Computed values

Within HSE06, Rb2GeSeTe (P21/m) (on the lattice of K2GeSeTe) is found to have a computed smallest direct gap of 1.687 eV. Within r²SCAN, AlB2-type niobium diboride is found to have a lowest optical phonon at the zone centre (negative if imaginary) of 425.0 cm⁻¹. Within LDA, GaPSSe3 (P1) is found to have a hole mass (harmonic mean over directions) of 0.525 m_e. Zr3CN (R32) was studied in r²SCAN, where its density of states within about 0.2 eV of the Fermi level equals 0.739 states/eV per atom. La3In2Ga intermetallic (P-3m1) (uniaxial strain ∥ [11-20]: -0.75%) was studied in r²SCAN, where its density of states within about 0.2 eV of the Fermi level equals 0.493 states/eV per atom, its energy relative to the unstrained cell equals 0.322 meV/atom and its uniaxial stress, positive in tension equals -0.445 GPa. WNa2OCl5 (I4mm) was studied in r²SCAN, where its volume equals 25 Å³ per atom. Within vdW-DF-cx, stannite-type HgCu2SiTe4 is found to have a volume of 28 Å³ per atom. Within r2SCAN+SOC, SrMgCu2Si2 (strontium magnesium copper silicide) (P-3m1) is found to have a density of states within about 0.2 eV of the Fermi level of 0.391 states/eV per atom.